| crystal | space group | system | functional | remark | result |
|---|---|---|---|---|---|
| ilmenite-type MnNiO3 | - | -1.6% equibiaxial strain in (11-20) | PBEsol | doubtful | hole mass (harmonic mean over directions) 1.277 m_e |
| In2Ga3Al3N8 | Pm | +1% equibiaxial strain in (100) | PBEsol | - | hole mass (harmonic mean over directions) 0.510 m_e; energy relative to the unstrained cell 2.131 meV/atom; mean in-plane stress, positive in tension 2.954 GPa |
| gallium(II) sulfide (GaS) | - | 2D form | PBE | doubtful | hole mass (harmonic mean over directions) 3.149 m_e |
| In2Al2S5O | C2 | -2% uniaxial strain along [100] | PBEsol | - | hole mass (harmonic mean over directions) 0.511 m_e; energy relative to the unstrained cell 2.284 meV/atom; uniaxial stress, positive in tension -2.090 GPa |